First-principles data

We ran r²SCAN+rVV10 on Ba2LaAcO4I2 in Amm2 and found that its heat of formation is -3.2 eV per atom.